compound	symmetry	system	theory	remark	result
rhombohedral BN	-	pressure: 1.5 GPa	r2SCAN+rVV10	-	relative volume variation -3.474 %
SrTi2V2O9	P1	-	PBE+U	-	E_f -3.0 eV per atom
hexagonal PbGeTeO6	P-6c2	-	hybrid DFT (HSE06)	-	calculated VBM–CBM gap 3.6 eV
chrysene (C18H12)	-	pressure: 0.5 GPa	DFT (LDA)	-	directional harmonic mean hole mass ⟨1/m_h*⟩⁻¹ 1.895 m0
rhombohedral Sc2SeTe2	R3m	-	r2SCAN+rVV10	-	V/N 28 Å3/atom
hexagonal Mn2Ni3Ge	P63/mmc	-	PET-OMat-S (machine-learned potential)	-	bulk elastic modulus 134 GPa
monoclinic PbGe3O8	C2/m	-	GW (G₀W₀@PBE)	-	calculated VBM–CBM gap 1.5 eV
monoclinic FrK2AgAu2P2	C2/m	-	PET-MAD-S 1.6+D3(BJ) (machine-learned potential)	-	E_f -0.5 eV per atom
orthorhombic Mo3Pt5	Pmm2	-	EAM (force field)	-	Voigt–Reuss–Hill shear modulus 37.27 GPa; E_VRH 105.5 GPa; Poisson's ratio (Hill) 0.416; longitudinal sound velocity v_l (polycrystalline) 3.895 km s⁻¹; shear sound speed (polycrystalline) 1.478 km s⁻¹; Debye temperature from elastic wave velocities 200.8 K
monoclinic C10H8N2	P21/c	-	r2SCAN+D3(BJ)	-	electron band mass 4.40 m0
rhombohedral PtN2O2	R-3m	-	TASK	-	median energy of optical transitions 5.652 eV
trigonal Fe2Rh3Ge	P-3m1	-	DFT (PBEsol)	-	net magnetic moment μ 1.3 μB per atom
Co4AgPd	P4/mmm	-	mBEEF	-	density of electronic states g(E) within roughly 0.2 eV on either side of the Fermi level 0.850 states/eV per atom; spin polarisation near the Fermi level -67.54 %; largest local spin magnetic moment μ_spin 1.954 μ_B
titanite-type CaGe2O5	C2/c	-	DFT (PBEsol)	-	absorption edge at α = 10 μm⁻¹ 4.362 eV; R(589 nm) 11.84 %; refractive index n (λ = 589 nm) 2.049; extinction coefficient at 589 nm 0.000; refractive index n (λ = 193 nm) 2.331; extinction coefficient at 193 nm 0.576
trigonal Zn2Sc2S2Se3	P-3m1	-	PET-MAD-S 1.6+D3(BJ) (machine-learned potential)	-	V/N 23 Å3/atom
rhombohedral Ca2Ir3Si	R-3m	-	MACE-MPA-0 (machine-learned potential)	-	E_f -0.6 eV per atom
tetragonal Ba2ScTaO6	P4/mmm	[001] axis strained uniaxially by -0.5%	DFT (r2SCAN)	-	V/N 14 Å3/atom
hexagonal CeZnIn	P63/mmc	(11-20)-plane biaxial strain: +2.25%	DFT (r2SCAN)	doubtful: it relaxed to a cell whose proportions differ from the given one's by over 8%	V/N 25 Å3/atom
rhombohedral Ti2CoRuSi2	R3m	-	vdW-DF-cx	-	density of electronic states g(E) within roughly 0.2 eV on either side of the Fermi level 0.701 states/eV per atom
triclinic CdAuF5	P-1	using the CaAuF5 cell parameters	DFT (PBEsol)	doubtful	Poisson's ratio (Hill) 0.234
tetragonal Nb2RuMo	P4/mmm	-	hybrid DFT (HSE06)	-	calculated VBM–CBM gap 0.0 eV
rhombohedral MnPb3O8	R-3m	-	rev-vdW-DF2	-	calculated VBM–CBM gap 0.0 eV
rhombohedral AuSbO2	R-3m	-	DFT (r2SCAN)	-	density of electronic states g(E) within roughly 0.2 eV on either side of the Fermi level 0.917 states/eV per atom; average v_F 3.294 10⁵ m/s
rhombohedral Si7Ge2Sn5	R3m	-	GFN1-xTB (tight binding)	-	V/N 26 Å3/atom